Calculated properties

PBE run on ZnCd3S4 [P-43m] finished: D_calc = 4.500 g/cc, mean distance to the closest neighbouring atom = 2.449 Å, lattice parameter a = 5.808 Å, avg. distance from Zn to its 4 NNs = 2.382 Å, avg. distance from Cd to its 4 NNs = 2.562 Å
r2SCAN+D3(BJ) run on monoclinic ordered Hf₀.₅Zr₀.₅Sn₂S₄Se₂ [Cm] finished: D_calc = 5.099 g/cc, mean distance to the closest neighbouring atom = 2.593 Å, lattice parameter a = 36.65 Å, cell length b = 3.706 Å, c lattice constant = 6.413 Å, angle β between the conventional lattice vectors a and c = 100.1 degrees
r2SCAN run on monoclinic ordered Cd₀.₂₅Mg₀.₂₅Zn₀.₅S₀.₇₅Se₀.₂₅ [Cm] finished: D_calc = 4.090 g/cc, mean distance to the closest neighbouring atom = 2.403 Å, lattice parameter a = 7.922 Å, cell length b = 7.962 Å, c lattice constant = 5.698 Å, angle β between the conventional lattice vectors a and c = 90.05 degrees
LDA run on tetragonal Hf₂CN [P4/mmm] finished: D_calc = 13.76 g/cc, mean distance to the closest neighbouring atom = 2.260 Å, avg. distance from N to its 6 NNs = 2.261 Å, avg. distance from C to its 6 NNs = 2.261 Å
PBE run on rhombohedral Pt₃PdSb₈ [R-3] finished: D_calc = 9.836 g/cc, mean distance to the closest neighbouring atom = 2.711 Å, lattice parameter a = 9.274 Å, c lattice constant = 11.32 Å, avg. distance from Sb to its 4 NNs = 2.750 Å
r2SCAN run on PdSeS [P213] finished: D_calc = 6.410 g/cc, mean distance to the closest neighbouring atom = 2.320 Å, lattice parameter a = 6.085 Å, avg. distance from Se to its 4 NNs = 2.509 Å, avg. distance from S to its 4 NNs = 2.451 Å
PBEsol run on cubic ordered Sn₀.₆₂₅Si₀.₃₇₅ [P-43m] finished: D_calc = 4.882 g/cc, mean distance to the closest neighbouring atom = 2.639 Å, lattice parameter a = 6.132 Å, avg. distance from Si to its 4 NNs = 2.622 Å, avg. distance from Sn to its 4 NNs = 2.677 Å
PBEsol run on cubic Cd₄SO₃ [P-43m] finished: D_calc = 6.152 g/cc, mean distance to the closest neighbouring atom = 2.239 Å, lattice parameter a = 5.229 Å, avg. distance from O to its 4 NNs = 2.208 Å, avg. distance from S to its 4 NNs = 2.455 Å
PBEsol run on Cs3KPd2Cl8 [Fmmm] finished: D_calc = 3.242 g/cc, mean distance to the closest neighbouring atom = 2.611 Å, lattice parameter a = 8.996 Å, cell length b = 14.24 Å, c lattice constant = 14.95 Å, avg. distance from Cs to its 8 NNs = 3.480 Å
r2SCAN run on tetragonal ordered AgAl₀.₅Ga₀.₅Te₂ [I-4] finished: D_calc = 5.569 g/cc, mean distance to the closest neighbouring atom = 2.675 Å, lattice parameter a = 6.364 Å, c lattice constant = 12.12 Å, avg. distance from Ga to its 4 NNs = 2.644 Å, avg. distance from Al to its 4 NNs = 2.635 Å
PBEsol run on NaLiH2 [P4/mmm] finished: D_calc = 1.197 g/cc, mean distance to the closest neighbouring atom = 2.224 Å, avg. distance from Na to its 6 NNs = 2.229 Å, avg. distance from Li to its 6 NNs = 2.229 Å
PBEsol run on cubic Cr₄MnVO₈ [F-43m] (remark: not the ground state) finished: D_calc = 5.008 g/cc, mean distance to the closest neighbouring atom = 1.975 Å, lattice parameter a = 8.369 Å, avg. distance from Mn to its 4 NNs = 2.001 Å
PBEsol run on monoclinic YScNb₂O₈ [P2] finished: D_calc = 5.352 g/cc, mean distance to the closest neighbouring atom = 1.951 Å, lattice parameter a = 5.006 Å, c lattice constant = 5.152 Å, angle β between the conventional lattice vectors a and c = 95.17 degrees, avg. distance from Nb to its 6 NNs = 2.013 Å
r2SCAN run on tetragonal ordered Si₀.₇₅Ge₀.₂₅ [P-4m2] finished: D_calc = 3.148 g/cc, mean distance to the closest neighbouring atom = 2.369 Å, avg. distance from Si to its 4 NNs = 2.372 Å, avg. distance from Ge to its 4 NNs = 2.394 Å
PBEsol run on monoclinic Sc₂Al₃GaN₆ [Cm] finished: D_calc = 4.706 g/cc, mean distance to the closest neighbouring atom = 2.067 Å, lattice parameter a = 15.51 Å, cell length b = 3.000 Å, c lattice constant = 5.221 Å, angle β between the conventional lattice vectors a and c = 109.4 degrees
PBE run on monoclinic ordered Mg₀.₆Zn₀.₁Cd₀.₃O [Pm] finished: D_calc = 5.422 g/cc, mean distance to the closest neighbouring atom = 2.164 Å, lattice parameter a = 5.405 Å, cell length b = 3.114 Å, c lattice constant = 13.02 Å, angle β between the conventional lattice vectors a and c = 97.98 degrees
r2SCAN+D3(BJ) run on monoclinic TaW₂ZrSe₆S₂ [Pm] finished: D_calc = 7.635 g/cc, mean distance to the closest neighbouring atom = 2.510 Å, lattice parameter a = 5.906 Å, cell length b = 3.381 Å, c lattice constant = 12.83 Å, angle β between the conventional lattice vectors a and c = 90.50 degrees
PBEsol run on HfVTi2Si8 [Cm] finished: D_calc = 5.393 g/cc, mean distance to the closest neighbouring atom = 2.485 Å, lattice parameter a = 15.22 Å, cell length b = 3.528 Å, c lattice constant = 7.138 Å, angle β between the conventional lattice vectors a and c = 118.0 degrees
PBEsol run on tetragonal HfSiO₄ [I4₁md] finished: D_calc = 7.395 g/cc, mean distance to the closest neighbouring atom = 1.808 Å, lattice parameter a = 6.381 Å, c lattice constant = 5.968 Å, avg. distance from Hf to its 6 NNs = 2.050 Å [lab value: HfSiO4 (tetragonal, I41/amd): density = 7 g/cm³ (298 K)]
PBE run on Y3GaO6 [R3] finished: D_calc = 5.351 g/cc, mean distance to the closest neighbouring atom = 2.114 Å, lattice parameter a = 5.625 Å, c lattice constant = 14.69 Å, avg. distance from Y to its 6 NNs = 2.296 Å, avg. distance from Ga to its 6 NNs = 2.075 Å
PBE+D3(BJ) run on trigonal ordered Ta₀.₅Nb₀.₅NBr [P3m1] finished: D_calc = 7.438 g/cc, mean distance to the closest neighbouring atom = 2.255 Å, lattice parameter a = 3.270 Å, c lattice constant = 22.26 Å, avg. distance from Nb to its 3 NNs = 2.335 Å, avg. distance from Ta to its 3 NNs = 2.059 Å
PBE run on Nb4TaC4N [Amm2] finished: D_calc = 8.930 g/cc, mean distance to the closest neighbouring atom = 2.255 Å, lattice parameter a = 2.866 Å, cell length b = 15.18 Å, c lattice constant = 5.253 Å, avg. distance from N to its 6 NNs = 2.264 Å
PBE+D3(BJ) run on trigonal ordered Ta₀.₂₅Nb₀.₇₅NBr [P3m1] finished: D_calc = 6.737 g/cc, mean distance to the closest neighbouring atom = 2.254 Å, lattice parameter a = 3.273 Å, c lattice constant = 22.20 Å, avg. distance from Nb to its 3 NNs = 2.247 Å, avg. distance from Ta to its 3 NNs = 2.049 Å
PBEsol run on YSc3Al2N6 [Pmm2] finished: D_calc = 4.596 g/cc, mean distance to the closest neighbouring atom = 2.138 Å, lattice parameter a = 3.100 Å, cell length b = 4.529 Å, c lattice constant = 9.310 Å, avg. distance from Al to its 6 NNs = 2.161 Å